Computed values

Q: What does ωB97M-V/SMD//B3LYP-D4 give for the reaction CH3C(O)OOH + SiH2(GeH3)2 → CH3COOH + SiH2(GeH3)(OGeH3) in aqueous solution (solutes in molecular (undissociated) form, 1 M in pure water, implicit solvation only) (remark: checked against only a few measurements)?
A: The Gibbs energy of reaction at 25 °C is -421.6 kJ/mol and the electronic energy of reaction is -426.3 kJ/mol.

Q: What does ωB97M-V/C-PCM//B3LYP-D4 give for Si(OH)3(CH3)(aq) + H3PO4(aq) → Si(OH)2(CH3)(OP(O)(OH)2)(aq) + H2O(aq) (solutes in molecular (undissociated) form, 1 M in pure water, implicit solvation only) (remark: checked against only a few measurements)?
A: The Gibbs energy of reaction at 25 °C is -1.8 kJ/mol.

Task: estimate the DLPNO-CCSD(T)/CBS//B3LYP-D4 plus ωB97M-V/SMD solvation result for the reaction HF + Si(OH)(NHSiH3)3 → SiH3(NH2) + SiF(OH)(NHSiH3)2 in aqueous solution (solutes in molecular (undissociated) form, 1 M in pure water, implicit solvation only) (remark: checked against only a few measurements; the continuum hydrates HF too weakly).
Answer: Gibbs energy of reaction at 25 °C -74.7 kJ/mol

Task: estimate the ωB97M-V/SMD//B3LYP-D4 result for the aqueous reaction Si(CH3)3(OSi(CH3)2(OSi(CH3)3)) + H2O → Si(OH)(CH3)3 + Si(CH3)3(OSi(OH)(CH3)2) (solutes in molecular (undissociated) form, 1 M in pure water, implicit solvation only) (remark: checked against only a few measurements).
Answer: Gibbs energy of reaction at 25 °C 5.6 kJ/mol and electronic energy of reaction 31.9 kJ/mol

Q: What does ωB97M-V/SMD//B3LYP-D4 give for the reaction Si(CH3)3(OSiF3) + HF → Si(OH)(CH3)3 + SiF4 in aqueous solution (solutes in molecular (undissociated) form, 1 M in pure water, implicit solvation only) (remark: checked against only a few measurements; the continuum hydrates HF too weakly)?
A: The Gibbs energy of reaction at 25 °C is 0.4 kJ/mol and the electronic energy of reaction is 8.8 kJ/mol.

Task: estimate the ωB97M-V/SMD//B3LYP-D4 result for the aqueous-phase reaction HF + Si(CH3)3(NHSi(OH)3) → Si(CH3)3(NH2) + SiF(OH)3 (solutes in molecular (undissociated) form, 1 M in pure water, implicit solvation only) (remark: checked against only a few measurements; the continuum hydrates HF too weakly).
Answer: Gibbs energy of reaction at 25 °C -69.4 kJ/mol and electronic energy of reaction -57.2 kJ/mol

Q: What does DLPNO-CCSD(T)/CBS//B3LYP-D4 plus ωB97M-V/SMD solvation give for the aqueous reaction C6H15FSi4 (SMILES F[Si]12C[SiH]3C[SiH](C[SiH](C3)C1)C2) + H2O → C6H17FOSi4 (SMILES C[SiH]1C[SiH]2C[SiH](C1)C[Si](O)(F)C2) (solutes in molecular (undissociated) form, 1 M in pure water, implicit solvation only) (remark: checked against only a few measurements)?
A: The Gibbs energy of reaction at 25 °C is -57.5 kJ/mol.

Task: estimate the PBE0-D3(BJ)/SMD//B3LYP-D4 result for the reaction B(OH)2(NHBH2) + H2O → BH2(NH2) + B(OH)3 in aqueous solution (solutes in molecular (undissociated) form, 1 M in pure water, implicit solvation only) (remark: checked against only a few measurements).
Answer: Gibbs energy of reaction at 25 °C -44.9 kJ/mol

Task: estimate the ωB97M-V/C-PCM//B3LYP-D4 result for the aqueous reaction CH3C(O)OOH + SiHF3 → CH3COOH + SiF3(OH) (undissociated molecules at 1 mol/L in pure water, no explicit solvent) (remark: checked against only a few measurements).
Answer: Gibbs energy of reaction at 25 °C -441.8 kJ/mol

Q: What does DLPNO-CCSD(T)/CBS//B3LYP-D4 plus ωB97M-V/SMD solvation give for the reaction HOCl + Ge(OH)2(SiH3)2 → HCl + Ge(OH)2(SiH3)(OSiH3) in aqueous solution (solutes in molecular (undissociated) form, 1 M in pure water, implicit solvation only) (remark: checked against only a few measurements)?
A: The Gibbs energy of reaction at 25 °C is -374.7 kJ/mol.

Q: What does ωB97M-V/SMD//B3LYP-D4 give for the aqueous reaction H2O2 + H16GeSi9 (SMILES [SiH2]1[SiH]2[SiH2][SiH]3[SiH2][SiH]1[SiH2][GeH]([SiH2]2)[SiH2]3) → H2O + H16GeOSi9 (SMILES [O]1[SiH2][SiH]2[SiH2][SiH]3[SiH2][SiH]([SiH2]2)[SiH2][GeH]1[SiH2]3) (solutes in molecular (undissociated) form, 1 M in pure water, implicit solvation only) (remark: checked against only a few measurements)?
A: The Gibbs energy of reaction at 25 °C is -394.4 kJ/mol and the electronic energy of reaction is -408.2 kJ/mol.

Q: What does PBE0-D3(BJ)/SMD//B3LYP-D4 give for the reaction Si(CH3)(OSiH3)3 + H2O → Si(OH)(CH3)(OSiH3)2 + SiH3(OH) in aqueous solution (solutes in molecular (undissociated) form, 1 M in pure water, implicit solvation only) (remark: checked against only a few measurements)?
A: The Gibbs energy of reaction at 25 °C is 6.6 kJ/mol.

Task: estimate the ωB97M-V/SMD//B3LYP-D4 result for the reaction Si(CH3)3(OSiF3) + H2O → Si(OH)(CH3)3 + SiF3(OH) in aqueous solution (solutes in molecular (undissociated) form, 1 M in pure water, implicit solvation only) (remark: checked against only a few measurements).
Answer: Gibbs energy of reaction at 25 °C 12.1 kJ/mol and electronic energy of reaction 30.1 kJ/mol

Q: What does ωB97M-V/C-PCM//B3LYP-D4 give for the reaction H2O2 + GeH2F(SiH3) → H2O + GeHF(OH)(SiH3) in aqueous solution (solutes in molecular (undissociated) form, 1 M in pure water, implicit solvation only) (remark: checked against only a few measurements)?
A: The Gibbs energy of reaction at 25 °C is -372.7 kJ/mol.

Task: estimate the ωB97M-V/C-PCM//B3LYP-D4 result for the reaction H2O2 + Ge(OH)(SiH3)3 → H2O + Ge(OH)(SiH3)2(OSiH3) in aqueous solution (solutes in molecular (undissociated) form, 1 M in pure water, implicit solvation only) (remark: checked against only a few measurements).
Answer: Gibbs energy of reaction at 25 °C -440.9 kJ/mol

Q: What does DLPNO-CCSD(T)/CBS//B3LYP-D4 plus ωB97M-V/SMD solvation give for the aqueous-phase reaction HF + Si(NH2)3(N(CH3)(SiH3)) → SiH3(NHCH3) + SiF(NH2)3 (solutes in molecular (undissociated) form, 1 M in pure water, implicit solvation only) (remark: checked against only a few measurements; the continuum hydrates HF too weakly)?
A: The Gibbs energy of reaction at 25 °C is -92.3 kJ/mol.

Q: What does ωB97M-V/C-PCM//B3LYP-D4 give for the reaction H3PO4 + SiCl(SiH3)3 → HCl + Si(SiH3)3(OP(O)(OH)2) in water (solutes in molecular (undissociated) form, 1 M in pure water, implicit solvation only) (remark: checked against only a few measurements)?
A: The Gibbs energy of reaction at 25 °C is 18.0 kJ/mol.

Task: estimate the ωB97M-V/C-PCM//B3LYP-D4 result for the aqueous reaction H9FN6Si4 (SMILES F[Si]12N[SiH]3N[SiH](N[SiH](N3)N1)N2) + H3PO4 → H12FN6O4PSi4 (SMILES N[SiH]1N[SiH]2N[SiH](N1)N[Si](F)(OP(=O)(O)O)N2) (solutes in molecular (undissociated) form, 1 M in pure water, implicit solvation only) (remark: checked against only a few measurements).
Answer: Gibbs energy of reaction at 25 °C -125.8 kJ/mol

Task: estimate the ωB97M-V/C-PCM//B3LYP-D4 result for the conversion of Y(OH)2(OYF2(H2O))(H2O) into YF3(H2O) and Y(OH)3(H2O) by reaction with HF in water (solutes in molecular (undissociated) form, 1 M in pure water, implicit solvation only) (remark: checked against only a few measurements).
Answer: Gibbs energy of reaction at 25 °C -21.1 kJ/mol

Q: What does ωB97M-V/SMD//B3LYP-D4 give for the reaction H2O + SiF(OH)2(OSiH3) → HF + Si(OH)3(OSiH3) in aqueous solution (solutes in molecular (undissociated) form, 1 M in pure water, implicit solvation only) (remark: checked against only a few measurements; the continuum hydrates HF too weakly)?
A: The Gibbs energy of reaction at 25 °C is 33.0 kJ/mol and the electronic energy of reaction is 41.0 kJ/mol.

Task: estimate the ωB97M-V/SMD//B3LYP-D4 result for the aqueous-phase reaction H2O + SiF3(CH(SiH3)2) → SiF3(OH) + SiH3(CH2SiH3) (solutes in molecular (undissociated) form, 1 M in pure water, implicit solvation only) (remark: checked against only a few measurements).
Answer: Gibbs energy of reaction at 25 °C -83.0 kJ/mol and electronic energy of reaction -66.2 kJ/mol

Task: estimate the r²SCAN-D4/SMD//B3LYP-D4 result for the aqueous reaction SiF2(NH2)(N(SiH3)2) + H3PO4 → SiF2(NH2)(OP(O)(OH)2) + SiH3(NHSiH3) (undissociated molecules at 1 mol/L in pure water, no explicit solvent) (remark: checked against only a few measurements).
Answer: Gibbs energy of reaction at 25 °C -30.2 kJ/mol

Task: estimate the ωB97M-V/C-PCM//B3LYP-D4 result for the aqueous reaction CH3COOH + Si(OH)3(OSiF(OH)2) → SiF(OH)2(OC(O)(CH3)) + Si(OH)4 (solutes in molecular (undissociated) form, 1 M in pure water, implicit solvation only) (remark: checked against only a few measurements).
Answer: Gibbs energy of reaction at 25 °C 30.8 kJ/mol

Q: What does DLPNO-CCSD(T)/CBS//B3LYP-D4 plus ωB97M-V/SMD solvation give for the aqueous reaction H2O + [Si(OH)3(OGa(OH)3)]⁻ → Si(OH)4 + [Ga(OH)4]⁻ (solutes in molecular (undissociated) form, 1 M in pure water, implicit solvation only) (remark: checked against only a few measurements)?
A: The Gibbs energy of reaction at 25 °C is 18.6 kJ/mol.

Q: What does LC-ωPBE-D3(BJ)/SMD//B3LYP-D4 give for the aqueous reaction Si(OH)3(NHCH3) + H2O → CH3(NH2) + Si(OH)4 (undissociated molecules at 1 mol/L in pure water, no explicit solvent) (remark: checked against only a few measurements)?
A: The Gibbs energy of reaction at 25 °C is -47.6 kJ/mol.

Task: estimate the r²SCAN-D4/SMD//B3LYP-D4 result for the reaction HBr + GaCl2(PH2)(H2O) → PH3 + GaBrCl2(H2O) in aqueous solution (solutes in molecular (undissociated) form, 1 M in pure water, implicit solvation only) (remark: checked against only a few measurements).
Answer: Gibbs energy of reaction at 25 °C -73.1 kJ/mol

Q: What does ωB97M-V/SMD//B3LYP-D4 give for the aqueous reaction H2O2 + SiH4 → H2O + SiH3(OH) (undissociated molecules at 1 mol/L in pure water, no explicit solvent) (remark: checked against only a few measurements)?
A: The Gibbs energy of reaction at 25 °C is -412.6 kJ/mol and the electronic energy of reaction is -430.5 kJ/mol.

Task: estimate the PBE0-D3(BJ)/SMD//B3LYP-D4 result for the reaction HF + SiF3(SiH2OH) → SiHF3 + SiH2F(OH) in aqueous solution (solutes in molecular (undissociated) form, 1 M in pure water, implicit solvation only) (remark: checked against only a few measurements; the continuum hydrates HF too weakly).
Answer: Gibbs energy of reaction at 25 °C -142.1 kJ/mol

Task: estimate the ωB97M-V/SMD//B3LYP-D4 result for the aqueous reaction SiHF2(SiH3) + H2O2 → SiHF2(OSiH3) + H2O (undissociated molecules at 1 mol/L in pure water, no explicit solvent) (remark: checked against only a few measurements).
Answer: Gibbs energy of reaction at 25 °C -552.1 kJ/mol and electronic energy of reaction -567.7 kJ/mol

Task: estimate the LC-ωPBE-D3(BJ)/SMD//B3LYP-D4 result for the aqueous reaction NH2OH + Ge(OH)2(GeH3)2 → Ge(OH)2(GeH3)(ONH2) + GeH4 (undissociated molecules at 1 mol/L in pure water, no explicit solvent) (remark: checked against only a few measurements).
Answer: Gibbs energy of reaction at 25 °C -12.1 kJ/mol

Q: What does LC-ωPBE-D3(BJ)/SMD//B3LYP-D4 give for the conversion of Y(OH)2(OYF2(H2O))(H2O) into YF2Cl(H2O) and Y(OH)3(H2O) by reaction with HCl in water (solutes in molecular (undissociated) form, 1 M in pure water, implicit solvation only) (remark: checked against only a few measurements)?
A: The Gibbs energy of reaction at 25 °C is -31.6 kJ/mol.

Task: estimate the ωB97M-V/C-PCM//B3LYP-D4 result for the reaction HF + SiF3(NHSiH3) → SiF4 + SiH3(NH2) in aqueous solution (solutes in molecular (undissociated) form, 1 M in pure water, implicit solvation only) (remark: checked against only a few measurements).
Answer: Gibbs energy of reaction at 25 °C -45.2 kJ/mol